Formula & Space group & System & Theory & Remark & Result \\
\hline
hexagonal La₂O₃ & - & N–Sr complex (NO–SrLa), charge +3, spin 1/2, on the O site with 4 La at a mean 2.39 Å, about C1 symmetry, nucleus: La with 6 O at 2.34 to 2.64 Å and 1 N at 3.29 Å, 3.29 Å from the atom with the most spin & r2SCAN on HSE06 geometries & - & atomic spin population (Voronoi partitioning) 0.004 electrons \\
elementary step Hf(NH)Cl* → HfCl* + NH* on HfN(100) with mixed Hf/N termination & - & - & harmonic transition-state theory on RPBE//rev-vdW-DF2 & - & log10 k_f(200 °C) in s⁻¹ -15.3; log10 k_f(300 °C) in s⁻¹ -10.4; log10 k_f(400 °C) in s⁻¹ -7.0; log10(k_rev/s⁻¹) at 300 °C, per site at unit coverages 8.1 \\
rutile TiO₂ codoped with 1 Er_Ti and 1 Ta_Ti per 16 f.u. & - & lowest-energy config. found, stress = 0, SG Cm, ideal rutile axes, a ≤ b & PBEsol on r2SCAN+rVV10 geometries & this method missed its lab check; the rutile cell can't hold a distortion that may lower it & high-frequency dielectric constant along a 6.98; ε^∞_bb 6.98; high-frequency dielectric constant along c 8.17 \\
amorphous In2O3 & - & reaction In-O + H2S → In-SH + H-O of one molecule with one In-O bond, at one 2.36 Å bond picked for a low transition state, with the attacked In bonded to 6 O, and the leaving O to 4 In at angles of 93°, 93° and 134° to the bond & r2SCAN+rVV10 & this method missed its lab check on reaction energies; a learned potential made the glass; other bonds change too; the search is unsure in glasses with a metal; the molecule falls apart with no barrier & energy of reaction from the separated gas molecule and glass, negative when energetically favored 1.39 eV \\
ordered In₀.₅Al₀.₅P & #115 & B-for-P substitution (BP) & DFT-HSE06 & - & highest thermodynamically stable charge state 0.00 e; lowest stable net charge -2 e \\
the reactant complex of the gas-phase protolysis RhCl3 + CH3SH → Rh(CH3S)Cl2 + HCl & - & singlet & ωB97X-D3(BJ) & - & H-Cl internuclear distance for the bond formed in going from reactants to products 2.92 Å; hydrogen-chlorine bond order from Mayer analysis for the bond that the reaction forms 0.00 \\
wurtzite GaN & #186 & Pd-for-Ga substitution (PdGa), charge -1, spin 1, about Cs symmetry, nucleus: Ga with 4 N at 1.95 to 1.96 Å, 5.13 Å from the atom with the most spin & PBEsol on HSE06 geometries & - & C_Q(⁶⁹Ga) 0.30 MHz; atomic spin population (Voronoi partitioning) 0.004 electrons \\
non-crystalline In–Ga–Zn oxide with [In]:[Ga]:[Zn] = 1:1:2 & - & O atom (neighbours Ga at 1.89 Å (which has 4 O), Zn at 2.01 Å (4 O), Zn at 2.02 Å (4 O), Zn at 2.20 Å (4 O); 2.74 Å from the defect) at an O vacancy holding two H (charge 0; as two H on metals; the missing O was bonded to 1 In, 1 Ga and 2 Zn; nearest metals In at 2.1 Å, Zn at 2.1 Å, Zn at 2.1 Å, Ga at 2.5 Å and Zn at 3.4 Å) & HSE06 ΔSCF on r2SCAN geometries & not checked against measurements; a learned potential made the glass & oxygen 1s core-level binding energy minus its mean value in the film without defects 0.16 eV \\
the aqueous cleavage of the Ge-O bond of Ge(OH)3-OSiH3 (a cluster model of SiGe's oxide) by acid hydrolysis with H3O⁺ & - & 2 further explicit waters, etchant at 1 mol/L, associative path & PBE0-D3(BJ)/SMD//B3LYP-D4 & this method missed its lab check; in ωB97M-V/SMD it lies below a neighboring minimum, so is no barrier from that side; probably too high, as the hydronium must stay beside the bond & Gibbs free energy of the first transition state (Ge-O bond formation and H transfer) relative to the separated reactants at 25 °C 35.0 kJ mol⁻¹ \\
reactant adduct in the vapor-phase ligand-exchange step SiBr₄ + Al(C₂H₅)₃ → SiBr₃CH₂CH₃ + Al(C₂H₅)₂Br & - & S = 0 & ωB97X-D3(BJ) & - & entropy with respect to the infinitely separated reactants (298 K, 1 bar) -170.6 J/(mol K); overall charge on the first reactant's atoms by Hirshfeld (stockholder) partitioning 0.26 e \\
gaseous ZrHCl3 & - & name: trichlorohydridozirconium & G0W0@ωB97X-D3(BJ)//ωB97X-D3(BJ) & not checked against measurements & BE of occupied level 7 (levels counted from the highest, degeneracies grouped) 38.8 eV \\
single Al adatom on single-layer WS₂ with its in-plane lattice constant expanded by 1.5% in both directions & - & - & r2SCAN+rVV10 & may depend on the cell and k-mesh & closest S separation at the energetically most favourable adsorption site 2.59 Å; height h at the preferred adsorption site, above the top atom of the clean surface 1.78 Å; q_Bader at the most stable adsorption site 0.97 e; magnitude of the Hirshfeld atomic spin population N↑ − N↓ of the adatom at the minimum-energy site 0.00 μ_B \\